Ru3Sn7 (Im-3m), r2SCAN structure
functional: r2SCAN + spin-orbit coupling + Boltzmann transport with a constant mean free path
remark: not checked against measurements
three-axis average of the transverse orbital MR at a field-mean free path product of 100 T nm: 4.2 %
three-axis average of the transverse orbital MR at a field-mean free path product of 1000 T nm: 110 %
longitudinal orbital MR (three-axis average, field × mean free path = 100 T nm): 2.5 %
longitudinal orbital MR (three-axis average, field × mean free path = 1000 T nm): 36 %